Computed values

We ran HSE12s on Au2InSn in P4/mmm (on the lattice of Au2AgSn) and found that its average DOS within approximately ±0.2 eV of the Fermi level is 0.304 states/eV per atom.
When PbSnCdTe3 in Imm2 is calculated with GGA-PBEsol, the average DOS within approximately ±0.2 eV of the Fermi level is 0.201 states/eV per atom.